| Crystal | Symmetry | Case | Theory | Mean distance to the nearest neighbour [Å] | Distance between the film's outermost nuclei [Å] | Shortest distance between two atoms [Å] |
|---|---|---|---|---|---|---|
| titanium tin oxide (Ti₆Sn₂O) | Fm3̄m, no. 225 | (111)-oriented surface, 9.5 Å slab | r2SCAN meta-GGA | 2.278 | 7.757 | 2.055 |
| magnesium scandium gold silicide (MgScAu₂Si₂) | P6̄m2, no. 187 | (112̄0)-oriented surface, 8.4 Å slab | r2SCAN meta-GGA | 2.568 | 6.496 | 2.473 |
| intermetallic Au₂In₂SnBi | R3m, no. 160 | (112̄0)-oriented surface, 6.9 Å slab | r2SCAN meta-GGA | 2.821 | 5.040 | 2.730 |
| gold indium antimonide (Au₃InSb₂) | I4/mmm, no. 139 | (001)-oriented surface, 8.6 Å slab | r2SCAN meta-GGA | 2.759 | 5.793 | 2.697 |
| intermetallic Ba₄Rh₂AuZn | P6̄m2, no. 187 | (112̄0)-oriented surface, 11.3 Å slab | r2SCAN meta-GGA | 2.824 | 9.592 | 2.434 |
| intermetallic AuPb₃ | I4̄2m, no. 121 | (100)-oriented surface, 9.0 Å slab | DFT (PBEsol) | 2.938 | 7.604 | 2.861 |
| intermetallic LaYCo₂ | Amm2, no. 38 | (010)-oriented surface, 4.0 Å slab | r2SCAN meta-GGA | 2.517 | 2.777 | 2.268 |
| strontium titanium nitride (SrTiN₂) | P4/nmm, no. 129 | (100)-oriented surface, 17.3 Å slab | HSE06 hybrid DFT | 2.052 | 15.55 | 1.764 |
| ordered In₁.₅Al₀.₅O₃ | P6̄m2, no. 187 | (112̄0)-oriented surface, 3.4 Å slab | HSE06 hybrid DFT | 1.926 | 2.118 | 1.727 |
| vanadium gold sulfide (V₂AuS₄) | Imm2, no. 44 | (100)-oriented surface, 7.8 Å slab | r2SCAN meta-GGA | 2.258 | 6.695 | 2.125 |
| intermetallic Ag₃Al | P6̄m2, no. 187 | (112̄0)-oriented surface, 7.2 Å slab | r2SCAN meta-GGA | 2.714 | 5.678 | 2.663 |
| intermetallic La₆RhSn₂ | P6̄2m, no. 189 | (101̄0)-oriented surface, 14.7 Å slab | r2SCAN meta-GGA | 3.125 | 13.62 | 2.855 |